α-Al2O3, H_i–Si_Al, spin magnetic moments of 1 and 0 μB in charge states -1 and -2, respectively, metastable in charge state -2 by DFT (r2SCAN) → mass-weighted atomic displacement between the relaxed -1 and -2 charge states 1.64 amu^½ Å, largest atom displacement on changing charge state, -1/-2 0.14 angstrom
wurtzite GaN (P6_3mc), Zn_Ga–Li_Ga, spin magnetic moments of 1 and 2 μB in charge states 0 and -1, respectively, metastable in charge state -1 by DFT (r2SCAN) (remark: the spin is unsure) → mass-weighted atomic displacement between the relaxed 0 and -1 charge states 3.23 amu^½ Å, largest atom displacement on changing charge state, 0/-1 0.31 angstrom
monoclinic ZrO2 (P2_1/c), Pd_Zr center, total magnetic moment 0 μB for q = 0 and 1 μB for q = -1 by HISS → mass-weighted atomic displacement between the relaxed 0 and -1 charge states 2.02 amu^½ Å, largest atom displacement on changing charge state, 0/-1 0.25 angstrom
P-on-In defect near the interface of Al2O3 on an In-terminated InP(001) substrate, site 0.9 Å inside InP from interface 1, where the upper (001) face of InP, terminated by cations, meets Al2O3, with 2 O and 2 P nearest neighbours by hybrid DFT (HSE06) (remark: one site in one model; includes a wider rearrangement of the stack; this method missed its lab check; includes rebonding) → ΔQ between the relaxed geometries of charge states +2 and 0 11.5 amu^½ Å
β-Si3N4 (P63/m), B on Si's site next to C on Si's site, net spin 1 μB at charge 0 and 0 μB at charge -1, in a metastable form at charge 0 by DFT (r2SCAN) (remark: the pair isn't bound at some charges) → mass-weighted atomic displacement between the relaxed 0 and -1 charge states 0.88 amu^½ Å, largest atom displacement on changing charge state, 0/-1 0.08 angstrom
hexagonal La2O3 (P-3m1), Sn on La's site, net spin 1 μB at charge -2 and 0 μB at charge -3 by hybrid DFT (HSE06) (remark: one charge is never the lowest (negative U); the same atoms are lower as another defect) → mass-weighted atomic displacement between the relaxed -2 and -3 charge states 4.12 amu^½ Å, largest atom displacement on changing charge state, -2/-3 0.24 angstrom
interstitial O near the interface of amorphous Al2O3 on amorphous In3GaZn2O8, 5.6 Å into the amorphous Al2O3 from interface 1, bonded to 1 Al + 1 O at charge 0, bonded to 3 Al at charge -2 by hybrid DFT (HSE06) (remark: one site in one model; a metastable level; the defect moves or rebonds away from this site; its depth differs with its charge; this method missed its lab check; includes rebonding) → ΔQ between the relaxed geometries of charge states -1 and -2 21.2 amu^½ Å
4H-SiC, F_i–Si_C, at the h site of C, total magnetic moment 0 μ_B for q = +1 and 1 μ_B for q = 0, metastable configuration for q = +1 by DD-r2SCAN (remark: one charge is never the lowest (negative U)) → mass-weighted atomic displacement between the relaxed +1 and 0 charge states 5.54 amu^½ Å, largest atom displacement on changing charge state, +1/0 0.93 angstrom
In on Hf's site near the interface of amorphous HfO2 on amorphous InGa3Zn2O8, 0.4 Å into the amorphous HfO2 from interface 1, at a site bonded to 6 O by hybrid DFT (HSE06) (remark: one site in one model; a metastable level; involves a charge at which the stack's own anions bond to each other; not converged with the cell's size; this method missed its lab check; includes rebonding) → ΔQ between the relaxed geometries of charge states +1 and 0 32.3 amu^½ Å
alpha-quartz SiO2 (P3221), S on O's site next to interstitial H, net spin 1 μB at charge +2 and 0 μB at charge +1, in a metastable form at charge +1 by hybrid DFT (HSE06) (remark: the same atoms are lower as another defect; the pair isn't bound at some charges) → mass-weighted atomic displacement between the relaxed +2 and +1 charge states 2.84 amu^½ Å, largest atom displacement on changing charge state, +2/+1 0.21 angstrom
sphalerite-type CdTe, Te_i center, total magnetic moment 0 μB for q = +2 and 1 μB for q = +1 by DD-r2SCAN (remark: the same atoms are lower as another defect) → mass-weighted atomic displacement between the relaxed +2 and +1 charge states 16.74 amu^½ Å, largest atom displacement on changing charge state, +2/+1 1.05 angstrom
InGaZnO4 (P2/m), Si_Ga–N_O, cation-ordered structure, O site coordinated by 2 Ga + 2 Zn, average distance 2.03 Å, total magnetic moment 0 μB for q = +2 and 1 μB for q = +1, metastable configuration for q = +2 by DD-r2SCAN → mass-weighted atomic displacement between the relaxed +2 and +1 charge states 6.07 amu^½ Å, largest atom displacement on changing charge state, +2/+1 0.66 angstrom
2H-WS2 (P63/mmc), vacancy of S, net spin 0 μB at charge 0 and 1 μB at charge -1 by DFT (r2SCAN) → mass-weighted atomic displacement between the relaxed 0 and -1 charge states 1.74 amu^½ Å, largest atom displacement on changing charge state, 0/-1 0.07 angstrom
wurtzite AlN (P6_3mc), Fe_Al center, total magnetic moment 5 μB for q = 0 and 4 μB for q = -1 by DD-r2SCAN → mass-weighted atomic displacement between the relaxed 0 and -1 charge states 0.81 amu^½ Å, largest atom displacement on changing charge state, 0/-1 0.11 angstrom
m-HfO2, Ti_Hf–Mg_Hf, spin magnetic moments of 0 and 1 μB in charge states 0 and -1, respectively, metastable in charge state -1 by HISS (remark: one charge is never the lowest (negative U)) → mass-weighted atomic displacement between the relaxed 0 and -1 charge states 1.77 amu^½ Å, largest atom displacement on changing charge state, 0/-1 0.16 angstrom
diamond cubic Si (Fd-3m), N_Si–Al_Si, total magnetic moment 0 μB for q = 0 and 1 μB for q = -1 by HISS → mass-weighted atomic displacement between the relaxed 0 and -1 charge states 4.87 amu^½ Å, largest atom displacement on changing charge state, 0/-1 0.61 angstrom
bixbyite Y2O3, Ti_Y center, Y site type: 6 × O at mean 2.28 Å, spin polarization 0 μB at q = +1 and 1 μB at q = 0 by DFT (r2SCAN) → mass-weighted atomic displacement between the relaxed +1 and 0 charge states 1.55 amu^½ Å, largest atom displacement on changing charge state, +1/0 0.13 angstrom
monoclinic Ga2O3, Se_O center, 4-coordinate O site, mean O–Ga bond length 2.01 Å, spin-only moments 0 μB (charge +4) and 1 μB (charge +3), charge +3 in a higher-lying local minimum by HISS (remark: it has rearranged away from the named sites; one charge is never the lowest (negative U); an unsure charge correction) → mass-weighted atomic displacement between the relaxed +4 and +3 charge states 4.22 amu^½ Å, largest atom displacement on changing charge state, +4/+3 0.37 angstrom
O-Hf2 dangling bond near the amorphous-HfO2/monolayer-WS2 heterointerface, 1.2 Å into the a-HfO2 from interface 1 by HSE06+D3(BJ) (remark: one site in one model; one charge is only metastable; the glass itself may hold the carrier; this method missed its lab check; includes rebonding) → ΔQ between the relaxed geometries of charge states +1 and -1 14.6 amu^½ Å
C (Fd-3m), Se on C's site, net spin 1 μB at charge -1 and 0 μB at charge -2, in a metastable form at charge -1 by HISS → mass-weighted atomic displacement between the relaxed -1 and -2 charge states 2.00 amu^½ Å, largest atom displacement on changing charge state, -1/-2 0.32 angstrom
alpha-quartz GeO2 (P3121), interstitial H, net spin 1 μB at charge 0 and 0 μB at charge -1 by DD-r2SCAN (remark: one charge is never the lowest (negative U)) → mass-weighted atomic displacement between the relaxed 0 and -1 charge states 9.68 amu^½ Å, largest atom displacement on changing charge state, 0/-1 0.91 angstrom
interstitial H near the interface of pseudomorphic In0.5Ga0.5As on InP(001), 8.9 Å into the In0.5Ga0.5As from interface 1, bonded to 1 As at charge +1, bonded to 1 Ga at charge -1 by hybrid DFT (HSE06) (remark: one site in one model; a metastable level; this method missed its lab check; includes rebonding) → ΔQ between the relaxed geometries of charge states 0 and -1 11.1 amu^½ Å
Al vacancy near the interface of SiO2 deposited on the polar faces of Al0.25Ga0.75N, d = 5.9 Å from interface 1 on the Al0.25Ga0.75N side, metal-polar Al0.25Ga0.75N (0001) contacting SiO2, 4×N coordination by hybrid DFT (HSE06) (remark: one site in one model; the defect moves or rebonds away from this site; not converged with the cell's size; an unsure charge correction; a broken-symmetry spin state; this method missed its lab check; includes rebonding) → ΔQ between the relaxed geometries of charge states +3 and 0 12.5 amu^½ Å
diamond-cubic Ge (Fd-3m), P on Ge's site next to a vacancy of Ge, net spin 0 μB at charge -1 and 1 μB at charge -2 by HISS (remark: the spin is unsure) → mass-weighted atomic displacement between the relaxed -1 and -2 charge states 2.99 amu^½ Å, largest atom displacement on changing charge state, -1/-2 0.14 angstrom
BN (F-43m), Ni_B center, total magnetic moment 2 μB for q = +1 and 3 μB for q = 0 by DFT (r2SCAN) → mass-weighted atomic displacement between the relaxed +1 and 0 charge states 0.42 amu^½ Å, largest atom displacement on changing charge state, +1/0 0.04 angstrom
ordered Hf0.5Zr0.5O2 (Pc), H_i–Ta_Hf, spin magnetic moments of 1 and 0 μB in charge states -1 and -2, respectively, metastable in charge state -1 by DFT (r2SCAN) → mass-weighted atomic displacement between the relaxed -1 and -2 charge states 4.28 amu^½ Å, largest atom displacement on changing charge state, -1/-2 0.34 angstrom
zinc-blende GaP, Ag_Ga center, total magnetic moment 2 μB for q = 0 and 1 μB for q = -1 by DFT (r2SCAN) (remark: the spin is unsure) → mass-weighted atomic displacement between the relaxed 0 and -1 charge states 1.56 amu^½ Å, largest atom displacement on changing charge state, 0/-1 0.07 angstrom
bixbyite In2O3 (Ia-3), H_i–N_O, spin magnetic moments of 1 and 0 μB in charge states +1 and 0, respectively, metastable in charge state +1 by DD-r2SCAN (remark: one charge is never the lowest (negative U)) → mass-weighted atomic displacement between the relaxed +1 and 0 charge states 2.55 amu^½ Å, largest atom displacement on changing charge state, +1/0 0.14 angstrom
Ga-site vacancy close to the SiO2/GaN(1-100) interface, in the GaN, 0.6 Å away from interface 2, site bonded to 3 nitrogen and 1 oxygen atoms by hybrid DFT (HSE06) (remark: one site in one model; includes a wider rearrangement of the stack; not converged with the cell's size; this method missed its lab check; includes rebonding) → ΔQ between the relaxed geometries of charge states 0 and -3 25.3 amu^½ Å
zinc-blende GaAs, V_Ga–As_Ga, total magnetic moment 2 μB for q = +1 and 1 μB for q = 0 by DFT (r2SCAN) (remark: the same atoms are lower as another defect; the spin is unsure; depends on the cell's size) → mass-weighted atomic displacement between the relaxed +1 and 0 charge states 2.19 amu^½ Å, largest atom displacement on changing charge state, +1/0 0.10 angstrom
nitrogen vacancy near the interface of (0001)-oriented GaN with HfO2, 1.5-Å depth in GaN relative to interface 1, (0001) (Ga-polar) GaN face adjoining HfO2, bonded to 4 Ga atoms by hybrid DFT (HSE06) (remark: one site in one model; the defect moves or rebonds away from this site; includes a wider rearrangement of the stack; not converged with the cell's size; this method missed its lab check; includes rebonding) → ΔQ between the relaxed geometries of charge states +3 and +1 18.4 amu^½ Å
H interstitial near the nitrided SiO2–4H-SiC(11-20) interface, 1.4 Å from interface 1 in a-SiO2, bonded to 1 N for q = +1 and to 1 Si for q = -1 by hybrid DFT (HSE06) (remark: one site in one model; its depth differs with its charge; this method missed its lab check; includes rebonding) → ΔQ between the relaxed geometries of charge states +1 and -1 5.8 amu^½ Å